Computed values

## TcPbO$_{3}$ in Imma, No. 74
r²SCAN results
volume: 12.6 Å³ per atom

## LaTaON$_{2}$ (lanthanum tantalum oxynitride) in Fmmm, No. 69
r2SCAN+rVV10 results
volume: 13.0 Å³ per atom